Calculated properties

## Ge$_{11}$Si [R3], neutral native Si interstitial, periodic cell with 48 atoms
hybrid DFT (HSE06) results
theoretical largest E$_{g}$ near the Fermi energy: 0.405 eV
theoretical energy gap between occupied and unoccupied states: 0.000 eV

## Sc4GeS3, (100) film, about 8 Å thick
DFT (LDA) results
theoretical band gap E$_{g}$: 0.00 eV

## Ag$_{5}$Al [Cmmm], (010) surface plane, 12.1 Å thick film
hybrid DFT (HSE06) results
theoretical band gap E$_{g}$: 0.00 eV

## Sc$_{5}$CuS$_{8}$ [F$\bar{4}$3m], neutral Cu-on-S antisite (next to 1 Cu and 3 Sc), 28-atom supercell, referenced to the pure elements
DFT (LDA) results
remark: doubtful: it includes the strain energy of another functional's geometry
E$_{f}$: 5.07 eV

## Hf$_{5}$NbN$_{6}$ [R32]
PET-MAD-S 1.6 (machine-learned potential) results
arithmetic mean of the Voigt and Reuss shear moduli: 180.6 GPa
E$_{VRH}$: 425.9 GPa
elastic stiffness constant C$_{11}$: 468.3 GPa
elastic stiffness constant C$_{12}$: 100.2 GPa
elastic stiffness constant C$_{13}$: 84.27 GPa
elastic stiffness constant C$_{33}$: 519.9 GPa

## Sc5SbSe5 [C2/m]
DFT-PBEsol results
DOS within ~0.4 eV of E$_{F}$: 0.370 states/eV per atom
arithmetic mean of the Voigt and Reuss shear moduli: 45.41 GPa
E$_{VRH}$: 112.0 GPa
Poisson's ratio (Hill): 0.234
speed of sound (longitudinal, polycrystalline): 5.073 km/s
speed of sound (shear waves, polycrystal): 2.990 km/s

## Hf$_{5}$C$_{4}$N [C2/m], neutral vacant Hf site (next to 4 C and 2 N), periodic cell with 30 atoms
DFT-PBEsol results
DOS within ~0.4 eV of E$_{F}$: 0.232 states/eV per atom

## Zn$_{2}$SnSiAs$_{4}$ [I$\bar{4}$2m], (100) surface plane, 11.4 Å thick film
DFT (r2SCAN) results
surface energy: 0.85 J m-2